Simulation summary

## Rb3HoTm2O6 in C2/m, No. 12
r2SCAN results
cell volume per atom: 16.5 Å³ per atom

## Sr2Ti6O11N2 in Cm, No. 8
r2SCAN results
titanium 3d occupation number per atom: 2.0
Ti 3d-band center vs. VBM (occupied states): -3.31 eV
oxygen 2p occupation number per atom: 5.0
O 2p-band center vs. VBM (occupied states): -2.96 eV
nitrogen 2p occupation number per atom: 4.1
N 2p-band center vs. VBM (occupied states): -1.35 eV

## Y2CBr2 in P-3m1, No. 164
r2SCAN+rVV10 results
yttrium 4d occupation number per atom: 1.8
carbon 2p occupation number per atom: 3.5
C 2p-band center vs. VBM (occupied states): -0.55 eV
bromine 4p occupation number per atom: 5.3
Br 4p-band center vs. VBM (occupied states): -3.19 eV

## TiMoAl2 in P4/mmm
r2SCAN results
Re ε_r at 633 nm wavelength: -3.0
imaginary relative permittivity (2nk) at 633 nm: 24

## KIn2PuBr6 in R3, No. 146
r2SCAN+U results
magnitude of the Pu spin magnetic moment with spin-orbit coupling: 4.64 μ_B
total spin magnetic moment with spin-orbit coupling: 4.86 μB per formula unit

## CsTl2Bi in Pmmn
r2SCAN+rVV10 results
ΔH_f: -0.28 eV per atom

## ZrRuSi in P-62m
r2SCAN results
compression modulus: 203 GPa

## Zr2WO4(PO4)2 in Pbcn
r2SCAN results
elastic tensor component C44: 49.1 GPa
elastic tensor component C55: 30.4 GPa
elastic tensor component C66: 30.6 GPa

## La2CuSn3 in Cm, No. 8, 119Sn Mössbauer effect
r2SCAN results
⟨δ⟩ relative to CaSnO3 or SnO2: 2.04 mm/s

## Na3V5O14 in P31m
r2SCAN results
d_NN(V–O): 1.59 angstrom
d_NN(Na–O): 2.49 angstrom

## LiTlNpSe3 in Cmcm, No. 63
r2SCAN+rVV10 shifted to the HSE06 gap results
theoretical absorption onset relative to the band gap: 0.59 eV
lowest photon energy with direct absorption coefficient α_dir ≥ 10 μm⁻¹: 2.65 eV
589 nm absorption coefficient due to k-conserving transitions: 1.3 per μm
theoretical maximum power conversion efficiency of a 0.5 μm thick solar cell from direct absorption: 14.2 %

## h-TmFeO3
r2SCAN+U results
hole effective mass m_h* in the (001) plane: 5.0 m_e
effective hole mass along the crystallographic c axis: 2.6 m_e